Formula; Space group; System; Method; Remark; Result
LiNbO3-type zinc tin trioxide; R3c; v_Zn, growth conditions most conducive to defect formation; r2SCAN with HSE06 band edges; further charges may be stable; "ΔEf(q = +4) with the Fermi energy at the VBM 2.10 eV; ΔEf(q = +3) with the Fermi energy at the VBM 1.86 eV; ΔEf(q = +2) with the Fermi energy at the VBM 2.39 eV; ΔEf(q = +1) with the Fermi energy at the VBM 3.48 eV; ΔEf(q = 0) with the Fermi energy at the VBM 4.52 eV; ΔEf(q = -1) with the Fermi energy at the VBM 5.48 eV"
InAlSb2; P-4m2; Al on In's site, in the growth that favours it most; r2SCAN+rVV10 with HSE06 band edges; -; ΔEf(q = 0) with the Fermi energy at the VBM 0.01 eV
Sr5Ga6O14; P21/c; La on Sr's site, site 4e at 0.41 0.75 0.0, in the growth that favours it most; r2SCAN with HSE06 band edges; -; "ΔEf(q = +1) with the Fermi energy at the VBM -3.24 eV; ΔEf(q = 0) with the Fermi energy at the VBM 1.48 eV; ΔEf(q = -1) with the Fermi energy at the VBM 6.23 eV"
forsterite (dimagnesium silicate); -; Mg_i, growth conditions most conducive to defect formation; r2SCAN with HSE06 band edges; further charges may be stable; "ΔEf(q = +2) with the Fermi energy at the VBM -5.45 eV; ΔEf(q = +1) with the Fermi energy at the VBM 0.29 eV; ΔEf(q = 0) with the Fermi energy at the VBM 6.69 eV"
3C-carborundum; F-43m; Sb_C, growth conditions most conducive to defect formation; r2SCAN with HSE06 band edges; further charges may be stable; "ΔEf(q = +1) with the Fermi energy at the VBM 4.91 eV; ΔEf(q = 0) with the Fermi energy at the VBM 7.10 eV"
olivine-type Mg2S4Si; -; Si_S, Wyckoff 8d, x = 0.17, y = 0.52, z = 0.25, optimal growth conditions for forming this defect; r2SCAN with HSE06 band edges; further charges may be stable; ΔEf(q = -2) with the Fermi energy at the VBM 9.58 eV
wurtzite boron monophosphide; -; Be_B, growth conditions most conducive to defect formation; r2SCAN with HSE06 band edges; -; "ΔEf(q = 0) with the Fermi energy at the VBM 1.43 eV; ΔEf(q = -1) with the Fermi energy at the VBM 1.50 eV"
BaCa5Te6; C2/m; Li_Ca, 2d position, fractional coordinates 0, 0.5, 0.5, optimal growth conditions for forming this defect; r2SCAN+rVV10 with HSE06 band edges; further charges may be stable; "ΔEf(q = 0) with the Fermi energy at the VBM 1.13 eV; ΔEf(q = -1) with the Fermi energy at the VBM 1.23 eV"
Ca2O8Zr3; C2/m; La_Ca, growth conditions most conducive to defect formation; r2SCAN with HSE06 band edges; further charges may be stable; ΔEf(q = +1) with the Fermi energy at the VBM -4.57 eV
Bi2MgO4; C2/m; F_O, 4i site at (0.38, 0, 0.55), under the growth conditions most favorable for the defect; r2SCAN with HSE06 band edges; -; "ΔEf(q = +1) with the Fermi energy at the VBM -1.83 eV; ΔEf(q = 0) with the Fermi energy at the VBM 1.19 eV; ΔEf(q = -1) with the Fermi energy at the VBM 4.29 eV"
Mg2SnSiAs4; I-4; Si vacancy, in the growth that favours it most; r2SCAN+rVV10 with HSE06 band edges; -; "ΔEf(q = +2) with the Fermi energy at the VBM 1.47 eV; ΔEf(q = +1) with the Fermi energy at the VBM 1.60 eV; ΔEf(q = 0) with the Fermi energy at the VBM 1.88 eV; ΔEf(q = -1) with the Fermi energy at the VBM 3.50 eV; ΔEf(q = -2) with the Fermi energy at the VBM 4.85 eV; ΔEf(q = -4) with the Fermi energy at the VBM 8.93 eV"
HoAsO4; I41/amd; interstitial Ho, in the growth that favours it most; r2SCAN with HSE06 band edges; -; "ΔEf(q = +3) with the Fermi energy at the VBM -4.40 eV; ΔEf(q = +2) with the Fermi energy at the VBM -0.73 eV; ΔEf(q = +1) with the Fermi energy at the VBM 1.49 eV; ΔEf(q = 0) with the Fermi energy at the VBM 5.96 eV; ΔEf(q = -1) with the Fermi energy at the VBM 10.22 eV"